First-principles data

orthorhombic Ni<sub>2</sub>Rh<sub>3</sub>V<sub>3</sub> (Pmmm, No. 47)
functional: r2SCAN meta-GGA
elastic constant (C11): 326 GPa
elastic constant (C12): 171 GPa
elastic constant (C13): 203 GPa
elastic constant (C22): 382 GPa
elastic constant (C23): 188 GPa
elastic constant (C33): 309 GPa

monoclinic NbNiO<sub>4</sub> (P2/c, No. 13)
functional: r2SCAN+U
elastic constant (C46): 6.1 GPa